m-HfO$_{2}$, nearest-neighbor V$_{O}$–V$_{O}$ pair, O sites: CN = 4 to Hf, d$_{avg}$ = 2.20 Å, and CN = 4 to Hf, d$_{avg}$ = 2.20 Å, M = 0 μB (q = 0), 1 μB (q = -1), metastable at q = 0 by r2SCAN + one-dimensional multiphonon theory with HSE06 coupling (remark: other routes probably dominate; such values missed their lab check badly, and real capture can be far faster) → direct nonradiative multiphonon electron capture cross section at T = 300 K, initial charge state 0 4e-18 cm²
4H-SiC, nearest-neighbor Ge$_{Si}$–H$_{i}$ pair, k configuration on the Si sublattice, M(q = 0) = 1 μ_B, M(q = -1) = 0 μ_B by DD-r2SCAN + one-dimensional multiphonon theory with HSE06 coupling (remark: one charge is never the lowest (negative U); the pair isn't bound at some charges; from an extrapolated curve; other routes probably dominate; such values missed their lab check badly, and real capture can be far faster) → direct non-radiative multiphonon capture cross-section for holes at 300 K, defect initially in charge state -1 4.4e-18 cm²
hexagonal GaN, nearest-neighbor Ca$_{Ga}$–P$_{N}$ pair, total magnetic moment 1 μB for q = +2 and 0 μB for q = +1, metastable configuration at q = +2 by HISS + one-dimensional multiphonon theory with HSE06 coupling (remark: it has rearranged away from the named sites; one charge is never the lowest (negative U); such values missed their lab check badly, and real capture can be far faster) → direct non-radiative multiphonon capture cross-section for holes at 300 K, defect initially in charge state +1 4.9e-18 cm²
cubic Sc$_{2}$O$_{3}$ (space group Ia$\bar{3}$), V$_{Sc}$, Sc sublattice position coordinated by 6 O atoms, mean separation 2.12 Å, total spin magnetization 1 μB (charge state +2), 0 μB (charge state +1) by r2SCAN + one-dimensional multiphonon theory with HSE06 coupling (remark: the same atoms are lower as another defect; the spin is unsure; may be a broken-symmetry spin state; from an extrapolated curve; such values missed their lab check badly, and real capture can be far faster) → direct non-radiative multiphonon capture cross-section for holes at 300 K, defect initially in charge state +1 1.4e-20 cm²
diamond cubic Si, nearest-neighbor B$_{Si}$–N$_{Si}$ pair, total spin moment of 0 μB in the 0 charge state and 1 μB in the -1 charge state by HISS + one-dimensional multiphonon theory with HSE06 coupling (remark: such values missed their lab check badly, and real capture can be far faster) → direct nonradiative multiphonon electron capture cross section at T = 300 K, initial charge state 0 9.7e-15 cm²
beta-Ga2O3 (space group C2/m), Mg on Ga's site next to a vacancy of Ga, on the Ga site with 4 O neighbours at a mean 1.84 Å and the Ga site with 6 O neighbours at a mean 2.00 Å, net spin 2 μB at charge -2 and 1 μB at charge -3, in a metastable form at charge -3 by DD-r2SCAN + one-dimensional multiphonon theory with HSE06 coupling (remark: the pair isn't bound at some charges; the host also self-traps holes; its two charges lie on unlike sites; from an extrapolated curve; other routes probably dominate; such values missed their lab check badly, and real capture can be far faster) → direct non-radiative multiphonon capture cross-section for holes at 300 K, defect initially in charge state -3 7.8e-22 cm²
baddeleyite (ZrO$_{2}$), Nb$_{Zr}$, total spin moment of 1 μB in the 0 charge state and 2 μB in the -1 charge state by r2SCAN + one-dimensional multiphonon theory with HSE06 coupling (remark: from an extrapolated curve; such values missed their lab check badly, and real capture can be far faster) → direct nonradiative multiphonon electron capture cross section at T = 300 K, initial charge state 0 2.5e-15 cm²
zinc-blende AlAs, V$_{Al}$, total spin moment of 1 μB in the -2 charge state and 0 μB in the -3 charge state by HISS + one-dimensional multiphonon theory with HSE06 coupling (remark: such values missed their lab check badly, and real capture can be far faster) → direct nonradiative multiphonon electron capture cross section at T = 300 K, initial charge state -2 1.2e-20 cm²
wurtzite ZnO, nearest-neighbor In$_{Zn}$–V$_{Zn}$ pair, total spin moment of 1 μB in the 0 charge state and 0 μB in the -1 charge state by r2SCAN + one-dimensional multiphonon theory with HSE06 coupling (remark: such values missed their lab check badly, and real capture can be far faster) → direct nonradiative multiphonon electron capture cross section at T = 300 K, initial charge state 0 5e-20 cm²
beta-Si3N4 (space group P63/m), P on Si's site next to interstitial O, net spin 1 μB at charge -2 and 0 μB at charge -3, in a metastable form at charge -2 by r2SCAN + one-dimensional multiphonon theory with HSE06 coupling (remark: it has rearranged away from the named sites; one charge is never the lowest (negative U); the repulsion is overstated; such values missed their lab check badly, and real capture can be far faster) → direct nonradiative multiphonon electron capture cross section at T = 300 K, initial charge state -2 9.2e-22 cm²
HfZrO$_{4}$ (space group Pc), nearest-neighbor C$_{O}$–H$_{i}$ pair, at an O site coordinated by 2 Hf and 2 Zr (mean distance 2.19 Å), magnetic moment 1 μB in charge state 0 and 0 μB in charge state -1, metastable configuration in charge state 0 by HSE06 + one-dimensional multiphonon theory (remark: one charge is never the lowest (negative U); the host also self-traps holes; from an extrapolated curve; other routes probably dominate; such values missed their lab check badly, and real capture can be far faster) → direct non-radiative multiphonon capture cross-section for holes at 300 K, defect initially in charge state -1 6.4e-19 cm², direct non-radiative multiphonon capture cross-section for holes at 150 K, defect initially in charge state -1 1.8e-19 cm², direct non-radiative multiphonon capture cross-section for holes at 450 K, defect initially in charge state -1 3.2e-18 cm², direct multiphonon rate coefficient for hole capture at T = 300 K into the defect with initial charge q = -1 4.7e-12 cm³/s, apparent activation energy E$_{σ}$ for hole capture at charge -1, from the cross-section near 300 K 0.09 eV
alpha-quartz SiO$_{2}$ (space group P3$_{2}$21), Tc$_{Si}$, total spin moment of 3 μB in the 0 charge state and 4 μB in the -1 charge state by HSE06 + one-dimensional multiphonon theory (remark: from an extrapolated curve; other routes probably dominate; depends on where the coupling is taken; such values missed their lab check badly, and real capture can be far faster) → direct nonradiative multiphonon electron capture cross section at T = 300 K, initial charge state 0 1.6e-20 cm², direct nonradiative multiphonon electron capture cross section at T = 150 K, initial charge state 0 7.9e-21 cm², direct nonradiative multiphonon electron capture cross section at T = 450 K, initial charge state 0 3.2e-20 cm², direct multiphonon electron capture coefficient at 300 K for the defect in charge state 0 2.6e-13 cm³/s, thermal activation energy of σ$_{n}$ near 300 K, electron capture at q = 0 0.04 eV
cubic Y2O3 (space group Ia-3), Fe on Y's site, on the Y site with 6 O neighbours at a mean 2.28 Å, net spin 4 μB at charge -1 and 3 μB at charge -2, in a metastable form at charge -1 by HSE06 + one-dimensional multiphonon theory (remark: a real capture probably passes through an excited state; such values missed their lab check badly, and real capture can be far faster) → direct nonradiative multiphonon electron capture cross section at T = 300 K, initial charge state -1 1.8e-19 cm², direct nonradiative multiphonon electron capture cross section at T = 150 K, initial charge state -1 4e-21 cm², direct nonradiative multiphonon electron capture cross section at T = 450 K, initial charge state -1 9.5e-19 cm², direct multiphonon electron capture coefficient at 300 K for the defect in charge state -1 2.9e-12 cm³/s, thermal activation energy of σ$_{n}$ near 300 K, electron capture at q = -1 0.12 eV
zinc-blende SiGe, nearest-neighbor Ga$_{Si}$–V$_{Ge}$ pair, atomically ordered alloy, net magnetization 1 μB/cell (q = 0), 2 μB/cell (q = -1) by DD-r2SCAN + one-dimensional multiphonon theory with HSE06 coupling (remark: the same atoms are lower as another defect; the spin is unsure; the carrier changes its orbital on the way; other routes probably dominate; such values missed their lab check badly, and real capture can be far faster) → direct nonradiative multiphonon electron capture cross section at T = 300 K, initial charge state 0 8.5e-23 cm²
corundum (Al$_{2}$O$_{3}$), nearest-neighbor Ga$_{Al}$–H$_{i}$ pair, total magnetic moment 1 μB for q = -2 and 0 μB for q = -3, metastable configuration at q = -3 by HSE06 + one-dimensional multiphonon theory (remark: the pair isn't bound at some charges; depends on where the coupling is taken; such values missed their lab check badly, and real capture can be far faster) → direct nonradiative multiphonon electron capture cross section at T = 300 K, initial charge state -2 1.7e-22 cm², direct nonradiative multiphonon electron capture cross section at T = 450 K, initial charge state -2 7.4e-21 cm², direct multiphonon electron capture coefficient at 300 K for the defect in charge state -2 3.3e-15 cm³/s, thermal activation energy of σ$_{n}$ near 300 K, electron capture at q = -2 0.25 eV